Compound, Space group, Method, Computed minimum direct band gap [eV], Computed E_g^SOC [eV]
Ag2HgGeTe2S2, #5, DFT-HSE06, 0.74, 0.62